Computed values

According to DFT (PBEsol), α-PbO2-type TiO2 with 4 Sc for Ti and 2 O vacancies in 8 formula units (energetically preferred among sampled configurations, mechanically free) (remark: the same calculation in r2SCAN+rVV10 missed its lab check; the rutile cell is probably only metastable; the α-PbO2-type cell is probably only metastable; these methods wrongly put other TiO2 phases below rutile; the α-PbO2-type cell's phonons weren't tested) has an energy with the rutile phase taken as zero of -185.8 meV per formula unit. At the HSE06 on r2SCAN+rVV10 geometries level, anatase TiO2:Al,Li (1 Al replacing Ti, 1 interstitial Li, 8-formula-unit cell) (energetically preferred among sampled configurations, mechanically free) (remark: the same calculation in r2SCAN+rVV10 missed its lab check; these methods wrongly put other TiO2 phases below rutile) shows an energy with the rutile phase taken as zero of -129.6 meV per formula unit. At the HSE06 on r2SCAN+rVV10 geometries level, α-PbO2-type TiO2 with 1 Al for Ti and 1 Ta for Ti in 16 formula units (lowest arrangement found, stress-free) (remark: the same calculation in r2SCAN+rVV10 missed its lab check; these methods wrongly put other TiO2 phases below rutile; the α-PbO2-type cell's phonons weren't tested) shows an energy with the rutile phase taken as zero of -0.8 meV per formula unit. According to DFT-LDA, yttrium- and tungsten-doped TiO2 anatase (2 Y and 1 W in place of titanium in 8 formula units) (energetically preferred among sampled configurations, mechanically free) (remark: the same calculation in r2SCAN+rVV10 missed its lab check; the anatase cell is partly reconstructed; these methods wrongly put other TiO2 phases below rutile) has an energy with the rutile phase taken as zero of -101.5 meV per formula unit.